Calculated properties

| compound | space group | system | functional | remark | result |
|---|---|---|---|---|---|
| amorphous In2O3 | - | O atom (bonded to 4 In; 2.87 Å from the defect) at interstitial H (charge +1; as a hydroxyl; nearest metals In at 2.5 Å, In at 2.6 Å, In at 2.7 Å, In at 2.8 Å and In at 2.9 Å) | HSE06 on r²SCAN geometries | such values missed their lab check; a learned potential made the glass | ¹⁷O quadrupolar coupling constant C_Q -3.02 MHz |
| a free-standing (101) film of 8 cation layers cut from monoclinic (P21/c) ZrO2 | - | with 3 H2O taken up on each face per 42 Å² cell | r²SCAN+rVV10 | not checked against measurements | average net cation charge from Bader analysis in cation layer 1 from the surface, mean of both surfaces 2.68 e; average net cation charge from Bader analysis in cation layer 2 from the surface, mean of both surfaces 2.68 e; average net cation charge from Bader analysis in cation layer 3 from the surface, mean of both surfaces 2.67 e; average net cation charge from Bader analysis in cation layer 4 from the surface, mean of both surfaces 2.68 e |
| Co at the coincidence interface of Cu(111) with Al-terminated wurtzite AlN(0001) | - | one solute atom per 0.72 nm², matched at 13:9 surface cells, rotated by 13.9°, AlN strained by -2.2% and -2.2% | r2SCAN meta-GGA | this method missed its lab check; an idealized interface, with no sites tried inside the AlN; the host has moments that may be an artifact; the conductor would break within itself first; includes a transfer of charge that parted faces wouldn't have | solute-induced change in the work of separation per solute atom in the Rice-Wang model, solute on the AlN side after fracture (negative = embrittling) 0.53 eV; shift in the work of separation per unit interface area due to segregation, for cleavage leaving the solute on AlN 0.12 J m-2 |
| hydroxylated wurtzite ZnO(0001) with 5.6 bridging OH/nm² | - | reaction OH* + H2S → SH* + H2O (surface group's replacement), 1.08 nm² supercell | r²SCAN+rVV10 | not checked against measurements; a barrierless path may exist; a higher saddle may lie on the way; the polar slab has an unscreened field; the product isn't quite the equation's; the saddle covers only a later part of the step | activation energy relative to the initial point of the path 0.36 eV; TS energy vs. separated reactants -1.41 eV |
| titanium disilicide | Cmcm | free-standing 4.28 nm thick (010) film, slab of 31 atomic layers cleaved to leave Si 1.99 Å above the underlying Ti plane on each face | r2SCAN meta-GGA | this method missed its lab check on elements' work functions | work function Φ 5.22 eV |
| alpha-aluminum oxide | R-3c | N-for-O substitution (N$_\text{O}$), total spin moment of 1 μB in the +2 charge state and 0 μB in the +1 charge state | r²SCAN + one-dimensional multiphonon theory with HSE06 coupling | the spin is unsure; from an extrapolated curve; such values missed their lab check badly, and real capture can be far faster | direct multiphonon hole capture cross-section at 300 K, charge state +1 1.7e-21 cm² |
| CHCC(a) → CHC(a) + C(a), HfN(100), Hf/N termination | - | - | harmonic transition-state theory on optB88-vdW//rev-vdW-DF2 | the same calculation in rev-vdW-DF2 missed its lab check on barriers; the barrier may be too low, as DFT didn't follow the whole path; a much lower path may exist | log10 of the forward rate coefficient in s⁻¹ at 200 °C -8.3; log10 of the forward rate coefficient in s⁻¹ at 300 °C -4.7; log10 of the forward rate coefficient in s⁻¹ at 400 °C -2.1; log10 of the reverse rate constant in s⁻¹ at 300 °C, per site at unit coverages 4.6 |
| copper(I) oxide | Pn-3m | Cl–Cl defect pair (Cl$_\text{O}$–Cl$_\text{O}$), net charge -2 e | r2SCAN meta-GGA | such values missed their lab check, which had only other elements | initial-state ΔE$_{B}$(Cu 2p) w.r.t. perfect crystal (one atom at r = 4.8 Å from defect center, higher-valued of 2 site types at this r) -1.02 eV |